Calculated properties

| Formula | Symmetry | System | Theory | Remark | Result |
|---|---|---|---|---|---|
| α-quartz SiO2 | P3221 | N on O's site, charge +1, spin 1, about C1 symmetry, nucleus: O with 2 Si at 1.58 to 1.63 Å, 2.66 Å from the atom with the most spin | r2SCAN on HSE06 geometries | HSE06, which gave the structure, may spread the hole too far; in a test radical the isotropic part was over 25% off the all-electron value | ¹⁷O isotropic hyperfine coupling constant -4.38 MHz; ¹⁷O anisotropic hfi parameter (A∥ − a)/2 -3.04 MHz |
| m-HfO₂ | - | substitutional P impurity at the O site, charge 0, spin 1/2, on the O site with 3 Hf at a mean 2.08 Å, about C1 symmetry, nucleus: O with 3 Hf at 2.06 to 2.15 Å, 3.12 Å from the atom with the most spin | PBEsol on HSE06 geometries | this charge is never the stable one | ¹⁷O isotropic hyperfine coupling constant -7.43 MHz; ¹⁷O anisotropic hfi parameter (A∥ − a)/2 -3.19 MHz; quadrupolar coupling constant χ of oxygen-17 -0.64 MHz; net spin within the atom's Voronoi cell 0.029 electrons |